DFT results

LAK on r²SCAN+rVV10 geometries gives chlorine-doped 2H-MoSe₂ (P63/mmc) at a doping level of 5.0×10²⁰ atoms/cm³ (1.56% Se-site substitution) (bulk layered crystal, periodic array of neutral dopants, at the undoped r2SCAN+rVV10 lattice, site symmetry 3m, no spin-orbit coupling) (remark: the same calculation in HSE06 missed its lab check; another form is close in energy, and other methods may prefer it; the mass is rough, as the band is strongly mixed; the sampled k-points may miss some valleys) an optical effective mass of the electrons of 0.747 m_e and a unscreened plasma energy of 0.965 eV.

DFT-r2SCAN gives an In atom (bonded to 6 O; 3.01 Å from the defect) at an O vacancy with one H 4.3 Å away (charge -1; as H on metal; the missing O was bonded to 2 In and 1 Ga; the metals nearest to the vacant site are In at 1.8 Å, In at 2.0 Å, In at 2.2 Å, In at 2.3 Å and In at 3.8 Å) in amorphous In-Ga oxide (In:Ga = 2:1) (remark: not checked against measurements; a learned potential made the glass; it may ionize in a larger cell; metals trap two of the electrons, and in HSE06 such forms are almost never as stable as charge +1; without the cell's charged background, about 0.2 eV higher per unit of positive charge; with the core hole its sign may differ) an initial-state In 1s binding-energy shift (relative to its element's mean in the defect-free film) of -0.10 eV and an initial-state In 1s binding-energy shift (relative to the same atom without the defect) of -0.01 eV.